Calculated properties

reaction RuOF4 + (CH3)3CNH2 → RuO((CH3)3CNH)F3 + HF in the gas phase | transition-state theory with Eckart tunneling on ωB97M-V//ωB97X-D3(BJ) (remark: this method missed its lab check on rates; overstated, as the saddle lies below the reactants) | log10 of the rate constant in cm³ molecule⁻¹ s⁻¹ (100 °C, high-pressure limit) -9.6 | log10 of the rate constant in cm³ molecule⁻¹ s⁻¹ (200 °C, high-pressure limit) -10.1 | log10 of the rate constant in cm³ molecule⁻¹ s⁻¹ (300 °C, high-pressure limit) -10.9 | log10 of the rate constant in cm³ molecule⁻¹ s⁻¹ (400 °C, high-pressure limit) -11.5
gas-phase reaction Hf(MeCp)2(CH3)2 + HOSiH2OSiH2OH → Hf(OSiH2OSiH2OH)(MeCp)2(CH3) + CH4, path: direct proton transfer from the second OH; second reactant: a molecular model of a pair of neighbouring silanols; surface modeled: silica | transition-state theory with Eckart tunneling on ωB97M-V//ωB97X-D3(BJ) (remark: not checked against measurements) | log10 of the rate constant in cm³ molecule⁻¹ s⁻¹ (100 °C, high-pressure limit) -19.8 | log10 of the rate constant in cm³ molecule⁻¹ s⁻¹ (200 °C, high-pressure limit) -19.4 | log10 of the rate constant in cm³ molecule⁻¹ s⁻¹ (300 °C, high-pressure limit) -19.2 | log10 of the rate constant in cm³ molecule⁻¹ s⁻¹ (400 °C, high-pressure limit) -19.0
homogeneous gas-phase protolytic reaction between RuHCl3 and H2 producing RuH2Cl2 and HCl | transition-state theory with Eckart tunneling on r2SCAN-D4//ωB97X-D3(BJ) (remark: the same calculation in ωB97M-V missed its lab check on rates; a ground state's spin is unsure; needs a change of spin, so may be far slower; a path in another spin may be far faster) | log10 of the rate constant in cm³ molecule⁻¹ s⁻¹ (100 °C, singlet path, high-pressure limit) -20.1 | log10 of the rate constant in cm³ molecule⁻¹ s⁻¹ (200 °C, singlet path, high-pressure limit) -18.2 | log10 of the rate constant in cm³ molecule⁻¹ s⁻¹ (300 °C, singlet path, high-pressure limit) -16.9 | log10 of the rate constant in cm³ molecule⁻¹ s⁻¹ (400 °C, singlet path, high-pressure limit) -16.0
gas-phase oxidative addition Rh(MeC(NMe)2)(CO) + CH3CH2I → Rh(MeC(NMe)2)(C2H5)I(CO), Me-amd: N,N'-dimethylacetamidinate | transition-state theory with Eckart tunneling on PW6B95-D3(BJ)//ωB97X-D3(BJ) (remark: the same calculation in ωB97M-V missed its lab check on rates; overstated, as the saddle lies below the reactants; may be far slower at low pressure; backside and radical paths weren't searched) | log10 of the rate constant in cm³ molecule⁻¹ s⁻¹ (100 °C, high-pressure limit) -10.5 | log10 of the rate constant in cm³ molecule⁻¹ s⁻¹ (200 °C, high-pressure limit) -11.7 | log10 of the rate constant in cm³ molecule⁻¹ s⁻¹ (300 °C, high-pressure limit) -12.4 | log10 of the rate constant in cm³ molecule⁻¹ s⁻¹ (400 °C, high-pressure limit) -12.9
gas-phase formation of RhH(CO)2 and GeH3CH2CHCH2 from Rh(CH2CHCH2)(CO)2 and GeH4 via ligand exchange | transition-state theory with Eckart tunneling on CCSD(T)//ωB97X-D3(BJ) (remark: not checked against measurements; its basis overbinds saddles with such heavy atoms, so the barrier is probably too low) | log10 of the rate constant in cm³ molecule⁻¹ s⁻¹ (100 °C, high-pressure limit) -24.9 | log10 of the rate constant in cm³ molecule⁻¹ s⁻¹ (200 °C, high-pressure limit) -21.2 | log10 of the rate constant in cm³ molecule⁻¹ s⁻¹ (300 °C, high-pressure limit) -19.6 | log10 of the rate constant in cm³ molecule⁻¹ s⁻¹ (400 °C, high-pressure limit) -18.7
the gas-phase oxidative addition Cu(acac) + Si2H6 → Cu(SiH3)2(acac), acac: acetylacetonate | transition-state theory with Eckart tunneling on PBE0-D3(BJ)//ωB97X-D3(BJ) (remark: the same calculation in ωB97M-V missed its lab check on rates; in ωB97M-V at 300 °C it's limited by collisions, so only an upper bound; overstated, as the saddle lies below the reactants; may be far slower at low pressure) | log10 of the rate constant in cm³ molecule⁻¹ s⁻¹ (100 °C, high-pressure limit) -9.5 | log10 of the rate constant in cm³ molecule⁻¹ s⁻¹ (200 °C, high-pressure limit) -9.4 | log10 of the rate constant in cm³ molecule⁻¹ s⁻¹ (300 °C, high-pressure limit) -9.4 | log10 of the rate constant in cm³ molecule⁻¹ s⁻¹ (400 °C, high-pressure limit) -9.4
homogeneous gas reaction Nb(CH3)3Cl2 + CH3 → Nb(CH2)(CH3)2Cl2 + CH4 (abstraction route) | transition-state theory with Eckart tunneling on PBE0-D3(BJ)//ωB97X-D3(BJ) (remark: not checked against measurements) | log10 of the rate constant in cm³ molecule⁻¹ s⁻¹ (100 °C, high-pressure limit) -14.9 | log10 of the rate constant in cm³ molecule⁻¹ s⁻¹ (200 °C, high-pressure limit) -14.5 | log10 of the rate constant in cm³ molecule⁻¹ s⁻¹ (300 °C, high-pressure limit) -14.1 | log10 of the rate constant in cm³ molecule⁻¹ s⁻¹ (400 °C, high-pressure limit) -13.8
homogeneous gas reaction SiH(CH3)3 + NH2 → Si(CH3)3 + NH3 (abstraction route) | transition-state theory with Eckart tunneling on PBE0-D3(BJ)//ωB97X-D3(BJ) | log10 of the rate constant in cm³ molecule⁻¹ s⁻¹ (100 °C, high-pressure limit) -12.2 | log10 of the rate constant in cm³ molecule⁻¹ s⁻¹ (200 °C, high-pressure limit) -12.2 | log10 of the rate constant in cm³ molecule⁻¹ s⁻¹ (300 °C, high-pressure limit) -12.1 | log10 of the rate constant in cm³ molecule⁻¹ s⁻¹ (400 °C, high-pressure limit) -12.0